Formula & Space group & Case & Theory & Remark & Result \\
\hline
Pb4 Se3 Sn1 Te2 & I4mm, tetragonal & +2% biaxial strain in the (001) plane, other dimensions held & r²SCAN & - & strain energy 9.071 meV/atom; average in-plane stress (tensile positive) 2.202 GPa \\
Ag2HgSnSe2Te2 & C2 & - & optPBE-vdW & doubtful: the gap is so narrow that the bands may be crossed or inverted & calculated minimum direct band gap 0.032 eV \\
barium iridium rhodium phosphide (BaIrRhP2) & I-4m2, tetragonal & - & PET-OMat-S (machine-learned potential) & - & average volume per atom 20.2 Å³/atom \\
cesium sodium tantalum selenide (CsNa2TaSe4) & I-42m, tetragonal & - & PBEsol & - & calculated density 4.333 g/cm3; mean distance to the closest neighbouring atom 2.682 Å; a 7.559 Å; c-axis lattice parameter 9.065 Å; average distance from the Ta site to its 4 nearest neighbors 2.400 Å \\
α-Sr2CrO4 & - & spins up-up-down & PBEsol & - & near-Fermi-level density of states (DOS, window half-width ≈ 0.4 eV) 0.432 states/eV per atom; spin polarization near the Fermi level 22.49 %; highest spin moment of any atom 1.574 Bohr magnetons; ΔE relative to the FM-initialised state 29.09 meV per Cr atom \\
Fe4Co8Ga3Si & Pm-3m & - & r²SCAN & - & near-Fermi-level density of states (DOS, window half-width ≈ 0.4 eV) 0.342 states/eV per atom; spin polarization near the Fermi level 12.42 %; highest spin moment of any atom 2.980 Bohr magnetons \\
niobium zirconium bismuth phosphide (Nb3ZrBi2P2) & P3m1, trigonal & - & HSE06 & - & average volume per atom 19.8 Å³/atom \\
Co1 S1 Se1 Ti3 Zr3 & P-6, hexagonal & - & r²SCAN+rVV10 & - & average volume per atom 16.6 Å³/atom \\
rubidium scandium ruthenium oxide (Rb2ScRuO6) & Fm-3m, cubic & on the lattice of K2ScRuO6 & r²SCAN & - & near-Fermi-level density of states (DOS, window half-width ≈ 0.2 eV) 0.413 states/eV per atom; polycrystalline shear modulus in the Voigt-Reuss-Hill approximation 96.57 GPa; E_VRH 243.2 GPa; elastic constant C11 321.4 GPa; elastic constant C12 91.93 GPa; elastic constant C44 86.05 GPa \\
lithium potassium tungstate & I-4, tetragonal & - & PBEsol & - & polycrystalline shear modulus in the Voigt-Reuss-Hill approximation 5.00 GPa; E_VRH 14.07 GPa; elastic constant C11 34.71 GPa; elastic constant C12 21.53 GPa; elastic constant C13 22.00 GPa \\
C8H24In2N2 & P21/c & on the lattice of C8H24Al2N2 & vdW-DF3-opt1 & - & calculated energy gap 4.04 eV \\
intermetallic Ti5VRhNi & Pmm2, orthorhombic & - & PBEsol & - & near-Fermi-level density of states (DOS, window half-width ≈ 0.2 eV) 1.180 states/eV per atom \\
lithium cadmium gallium telluride (LiCd2GaTe4) & I-42m, tetragonal & - & PBEsol & - & calculated density 5.296 g/cm3; mean distance to the closest neighbouring atom 2.687 Å; a 6.417 Å; c-axis lattice parameter 12.36 Å; average distance from the Ga site to its 4 nearest neighbors 2.628 Å \\
lead manganese tungsten oxide (PbMnWO6) & P312, trigonal & spins up-up-down-down & HSE12s & - & highest spin moment of any atom 3.104 Bohr magnetons \\
platinum nickel fluoride (PtNiF2) & R-3m, rhombohedral & +1.2% biaxial strain in the (0001) plane & LDA & - & total magnetic moment per atom 0.50 μ_B/atom \\
Br1 Cl1 F1 H3 Pb1 & Pnma, orthorhombic & - & HISS & - & calculated minimum direct band gap 4.730 eV; reciprocal of the direction-averaged inverse hole effective mass 2.292 mₑ \\